Computed values

We ran DFT (r2SCAN) on Ba<sub>2</sub>Sr<sub>5</sub>B<sub>4</sub>S<sub>13</sub> [C2/c] and found that its shear elastic modulus is 21.8 GPa, its E is 54.9 GPa, its ν is 0.26, its ρ is 3.39 g/cm³, its bulk modulus (K) is 38.2 GPa and its A<sub>U</sub> is 0.12.
When ZrPt<sub>2</sub>In<sub>7</sub> [I4/mmm] is calculated with DFT (r2SCAN), the plasma energy is 5.04 eV, the √⟨v_F²⟩ is 8.67 ×10⁵ m/s, the ρ<sub>0λ</sub> product is 18.2 ×10⁻¹⁶ Ω m², the smallest intraband plasma frequency is 3.32 eV, the maximum plasma frequency is 5.71 eV and the resistivity–mean free path product along the best axis is 14.5 ×10⁻¹⁶ Ω m².
We ran r2SCAN+rVV10 on Cs3Cu3As2 [R-3m] and found that its m<sub>e</sub>* is 0.63 mₑ.
When Sr<sub>3</sub>In<sub>2</sub>Sn<sub>2</sub> [Immm] is calculated with DFT (r2SCAN), the mean atoms-in-molecules (AIM) basin volume for Sr is 22.9 Å3, the mean atoms-in-molecules (AIM) basin volume for In is 35.9 Å3 and the mean atoms-in-molecules (AIM) basin volume for Sn is 49.3 Å3.
We ran r2SCAN+U on BiMnF<sub>5</sub> [C2/c] and found that its Weiss temperature is -18 K.
When Cr<sub>5</sub>B<sub>6</sub> [Cmmm] is calculated with DFT (r2SCAN), the mean atoms-in-molecules (AIM) basin volume for Cr is 8.6 Å3 and the mean atoms-in-molecules (AIM) basin volume for B is 7.7 Å3.
We ran DFT (r2SCAN) on Cs<sub>2</sub>BaTa<sub>2</sub>O<sub>7</sub> [I4/mmm] and found that its magnitude of e²qQ/h at the Ba site is 7.14 MHz, its highest NQR transition frequency for Ba is 3.57 MHz, its V<sub>zz</sub>(Ta) is -20.8 ×10²¹ V/m², its (V<sub>xx</sub> − V<sub>yy</sub>)/V<sub>zz</sub> at the Ta site is 0.00, its magnitude of e²qQ/h at the Ta site is 1592 MHz and its highest NQR transition frequency for Ta is 341 MHz.
We ran r2SCAN+rVV10 on Ca<sub>4</sub>SbI<sub>5</sub> [C2/m] and found that its V<sub>zz</sub>(Sb) is 1.62 ×10²¹ V/m², its (V<sub>xx</sub> − V<sub>yy</sub>)/V<sub>zz</sub> at the Sb site is 0.90, its magnitude of e²qQ/h at the Sb site is 21.2 MHz and its highest NQR transition frequency for Sb is 5.71 MHz.
When LiLa<sub>2</sub>AgO<sub>2</sub>S<sub>2</sub> [P-4m2] is calculated with hybrid DFT (HSE06), the calculated bandgap is 3.33 eV.
When MoNi3P2 [Pmc21] is calculated with DFT (r2SCAN), the reflectance at a wavelength of 450 nm is 49 %, the reflectance at a wavelength of 550 nm is 49 %, the reflectance at a wavelength of 633 nm is 51 % and the reflectance at a wavelength of 650 nm is 51 %.
When suolunite (Ca2Si2O5(OH)2·H2O) [Fdd2] is calculated with hybrid DFT (HSE06), the calculated bandgap is 7.07 eV.
We ran DFT (r2SCAN) on BaRhAl11 [C2/m] and found that its ratio of absorption cross-section to particle volume for a small sphere suspended in water at wavelengths of 400 to 700 nm is 9.1 μm²/μm³ and its ratio of absorption cross-section to particle volume for a small sphere suspended in water at wavelengths of 700 to 1350 nm is 2.5 μm²/μm³.
When C11H10Cl2N2O9 [P21212] is calculated with r2SCAN+rVV10, the N 2p orbital occupancy per atom is 3.4, the VBM-referenced center of mass of the occupied N 2p partial DOS is -6.45 eV, the Cl 3p orbital occupancy per atom is 1.4 and the VBM-referenced center of mass of the occupied Cl 3p partial DOS is -7.20 eV.
When C<sub>22</sub>H<sub>30</sub>N<sub>12</sub>NiO<sub>8</sub> [P-1] is calculated with r2SCAN+rVV10 shifted to the HSE06 gap, the lowest photon energy with direct absorption coefficient α<sub>dir</sub> ≥ 1 μm⁻¹ is 4.74 eV, the calculated E<sub>onset</sub> − E<sub>g</sub> is 0.61 eV, the lowest photon energy with direct absorption coefficient α<sub>dir</sub> ≥ 10 μm⁻¹ is 4.79 eV, the direct absorption coefficient at 589 nm is 0.00 per μm and the photovoltaic efficiency limit of a 0.5 μm film from direct optical transitions is 0.0 %.
When LaC<sub>2</sub>BrO<sub>6</sub> [C2/c] is calculated with hybrid DFT (HSE06), the calculated bandgap is 4.97 eV.
When ordered Mg<sub>1.5</sub>Zn<sub>1.5</sub>In<sub>4</sub> [Immm] is calculated with DFT (r2SCAN), the nearest-neighbour Zn–Zn distance is 2.59 Å, the minimum zinc–indium bond distance d<sub>min</sub> is 2.87 Å, the nearest-neighbour In–In distance is 2.97 Å, the minimum magnesium–zinc bond distance d<sub>min</sub> is 2.99 Å and the minimum magnesium–indium bond distance d<sub>min</sub> is 3.08 Å.
We ran r2SCAN+U on Rb<sub>4</sub>Ac<sub>3</sub>PuO<sub>8</sub> [R-3m] and found that its minimum plutonium–oxygen bond distance d<sub>min</sub> is 2.44 Å, its minimum actinium–oxygen bond distance d<sub>min</sub> is 2.53 Å and its minimum rubidium–oxygen bond distance d<sub>min</sub> is 3.00 Å.
We ran DFT (r2SCAN) on Hf<sub>2</sub>Pd<sub>9</sub>In [P4/mmm] and found that its mean atoms-in-molecules (AIM) basin volume for Hf is 12.4 Å3, its mean atoms-in-molecules (AIM) basin volume for Pd is 16.7 Å3 and its mean atoms-in-molecules (AIM) basin volume for In is 14.9 Å3.
We ran DFT (r2SCAN) on Ag<sub>2</sub>Ga<sub>7</sub> [P-31m] and found that its width of the hyperbolic frequency range is 0.00 eV and its avg. Im ε<sub>inter</sub> for λ from 800 to 2500 nm is 78.
We ran DFT (r2SCAN) on Sc<sub>2</sub>NiPt<sub>2</sub>Cu [Ibam] and found that its minimum nickel–platinum bond distance d<sub>min</sub> is 2.56 Å, its minimum platinum–copper bond distance d<sub>min</sub> is 2.59 Å and its minimum scandium–platinum bond distance d<sub>min</sub> is 2.73 Å.
We ran DFT (r2SCAN) on FrSc5S8 [C2/m] and found that its conduction-band density-of-states effective mass is 2.5 mₑ, its 300 K effective density of conduction-band states N<sub>C</sub> is 9.8e+19 per cm³, its splitting between the lowest and second-lowest conduction bands is 0.29 eV, its hole mass is 0.78 mₑ, its hole density-of-states effective mass is 1.4 mₑ and its hole effective density of states (Nv) at 300 K is 4e+19 per cm³.
We ran DFT (r2SCAN) on CrMnB<sub>4</sub> [Immm] and found that its CIE L* is 74, its color coordinate a* is 2, its CIELAB b* is -2 and its C* (CIELAB color) is 3.
We ran DFT (r2SCAN) on SmBS3 [Pna21] and found that its ratio of bulk modulus to shear modulus is 2.27, its longitudinal sound velocity is 4.72 km/s, its transverse sound velocity is 2.48 km/s, its v<sub>m</sub> is 2.78 km/s, its Debye temperature (Θ<sub>D</sub>) is 305 K and its minimum lattice thermal conductivity is 0.73 W m⁻¹ K⁻¹.
When TaGe [Immm] is calculated with DFT (r2SCAN), the calculated E<sub>g</sub>^SOC is 0.00 eV.
We ran r2SCAN+rVV10 on TaNiS<sub>5</sub> [Cmcm] and found that its formation enthalpy is -0.67 eV/atom.
We ran DFT (r2SCAN) on LiSrAs [Pnma] and found that its shear elastic modulus is 29.2 GPa, its E is 71.1 GPa, its ν is 0.22, its ρ is 4.04 g/cm³, its bulk modulus (K) is 40.3 GPa and its A<sub>U</sub> is 1.2.
When YMgInSe3 [Cmcm] is calculated with r2SCAN+rVV10, the V<sub>zz</sub>(Y) is 4.84 ×10²¹ V/m², the (V<sub>xx</sub> − V<sub>yy</sub>)/V<sub>zz</sub> at the Y site is 0.31, the V<sub>zz</sub>(Mg) is -1.56 ×10²¹ V/m², the (V<sub>xx</sub> − V<sub>yy</sub>)/V<sub>zz</sub> at the Mg site is 0.01, the magnitude of e²qQ/h at the Mg site is 7.52 MHz and the highest NQR transition frequency for Mg is 2.26 MHz.
We ran hybrid DFT (HSE06) on Ra2EuSbO6 [Fm-3m] and found that its calculated smallest valence-to-conduction band separation at the same k-point is 3.43 eV.
When V5Al3 [I4/mmm] is calculated with DFT (r2SCAN), the nearest-neighbour Al–Al distance is 2.61 Å, the minimum vanadium–aluminum bond distance d<sub>min</sub> is 2.61 Å and the nearest-neighbour V–V distance is 2.61 Å.
When Cu<sub>3</sub>Ag [Pmmm] is calculated with DFT (r2SCAN), the plasma energy is 8.49 eV, the √⟨v_F²⟩ is 11.5 ×10⁵ m/s, the ρ<sub>0λ</sub> product is 8.06 ×10⁻¹⁶ Ω m², the smallest intraband plasma frequency is 8.24 eV, the maximum plasma frequency is 8.69 eV and the resistivity–mean free path product along the best axis is 7.76 ×10⁻¹⁶ Ω m².
We ran DFT (r2SCAN) on Eu<sub>2</sub>BN<sub>2</sub>Cl [R-3m] and found that its ratio of absorption cross-section to particle volume for a small sphere suspended in water at wavelengths of 400 to 700 nm is 10 μm²/μm³ and its ratio of absorption cross-section to particle volume for a small sphere suspended in water at wavelengths of 700 to 1350 nm is 5.3 μm²/μm³.
We ran r2SCAN+rVV10 on Y5CoTe2 [Pnma] and found that its density of states at the Fermi energy is 0.62 per eV per atom.